Compound	Case	Theory	Remark	Lower limit of log_10[R_uptake(W(110))/R_uptake(Si3N4)] at 250 °C	Orders of magnitude by which uptake on W(110) is faster than on Si3N4 at 250 °C, upper limit
bare W(110) vs. amorphous Si3N4, NH2 and NH densities 4.3 and 4.3 nm⁻²	initial uptake of HfCl4 after the inhibitor HCOOH (100 Pa; a layer with a one-molecule gap in each cell wherever it stays), precursor at 10 Pa	transition-state theory on optB88-vdW//r2SCAN+rVV10 (no better than guessing on published processes)	r2SCAN+rVV10 missed its lab check on sticking probabilities; first steps on ideal surfaces, not a film's selectivity; one patch of a glass that a learned potential made; the limits are for a further step that takes 1 s or no time; the slab has a lower form; this approach missed its lab check on selectivity; uptake on Si3N4 is rough; uptake on W(110) is rough	-11.4	4.9